Calculated properties

WSiC2 in P63mc, neutral Si-on-C antisite (3-fold site), 32-atom cell by DFT (PBEsol) -> density of states within about 0.4 eV of the Fermi level 0.408 states/eV per atom
SrCa2Hg3 in P-3m1 by DFT (PBEsol) -> density of states within about 0.4 eV of the Fermi level 0.616 states/eV per atom, Drude plasma energy (mean over directions) 5.167 eV, Drude plasma energy (in the basal plane) 5.128 eV, Drude plasma energy (along c) 5.245 eV, resistivity times mean free path, ρλ (mean over directions) 13.72 10⁻¹⁶ Ω m², resistivity times mean free path, ρλ (in the basal plane) 13.90 10⁻¹⁶ Ω m²
FeI2 in P-3m1, neutral Fe vacancy, 27-atom cell by rVV10 -> density of states within about 0.4 eV of the Fermi level 0.991 states/eV per atom, spin polarisation near the Fermi level -60.72 %, net spin moment of the cell 33.98 μB, largest spin moment on one atom 3.477 μB
Nb2VSi6 in C222 by DFT (PBEsol) -> density of states within about 0.4 eV of the Fermi level 0.371 states/eV per atom